Calculations on Ag2TeS [Cmc2_1] with PBEsol yield an elastic Debye temperature of 161.9 K.

With PET-OMat-S+D3(BJ) (machine-learned potential), we obtain for CdSiSbAs [I212121] an elastic Debye temperature of 244.2 K.

With HSE06, we obtain for CaEuFe4Si4 [Cmmm] (remark: doubtful) an elastic Debye temperature of 440.8 K.

With MACE-MPA-0 (machine-learned potential), we obtain for SrCaTa2N2O4 [Pm] an elastic Debye temperature of 445.1 K.

Calculations on Nb2CoIrPb2 [P-4m2] with PBEsol yield an elastic Debye temperature of 273.9 K.

Calculations on Mg2Cd2Se3Te [R3m] with PBEsol yield an elastic Debye temperature of 193.1 K.

Calculations on TaMo5 [C2/m] with PBEsol yield an elastic Debye temperature of 432.7 K.

Calculations on CaSnSe2 [P4/mmm] with PET-MAD-S 1.6 (machine-learned potential) yield an elastic Debye temperature of 270.3 K.

Calculations on Nb4Co3Ni3Al2 [Pm] with MACE-MPA-0 (machine-learned potential) yield an elastic Debye temperature of 424.4 K.

Calculations on La2CuSi2 [C2/m] with PBEsol yield an elastic Debye temperature of 332.7 K.

Calculations on CaMgNi2In4 [Amm2] with PBEsol yield an elastic Debye temperature of 267.7 K.

With SevenNet-l3i5+D3(BJ) (machine-learned potential), we obtain for Ba2SrSi3O9 [R-3m] an elastic Debye temperature of 566.6 K.

With CHGNet 0.3.0 (machine-learned potential), we obtain for KNaH2 [P4/mmm] an elastic Debye temperature of 277.9 K.

With EAM (force field), we obtain for Co3PdFe [Cmcm] an elastic Debye temperature of 338.8 K.

With PET-OMat-S (machine-learned potential), we obtain for Hf2Zr2Zn2In5 [Pm] an elastic Debye temperature of 276.1 K.

Calculations on TaNbMo12 [R-3] with PET-OMat-S (machine-learned potential) yield an elastic Debye temperature of 410.5 K.

Calculations on Ti5Ru6Al [Immm] with PBEsol yield an elastic Debye temperature of 502.9 K.

With PBEsol, we obtain for Cs3Rb2AuSb2 [R-3m] an elastic Debye temperature of 113.7 K.

With PBEsol, we obtain for double perovskite Ca2AlTaO6 an elastic Debye temperature of 641.1 K.

With EAM (force field), we obtain for Zr4CoNi [Cmme] an elastic Debye temperature of 283.9 K.

Calculations on CsRbPdH4 [I-4m2] with HSE06 yield an elastic Debye temperature of 148.5 K.

Calculations on La2TaN3O [Immm] with PBEsol yield an elastic Debye temperature of 458.9 K.

With PBEsol, we obtain for Cd2ZnS2Te [Imm2] an elastic Debye temperature of 219.3 K.

Calculations on Ta3WRu2 [Imma] with PBEsol yield an elastic Debye temperature of 341.3 K.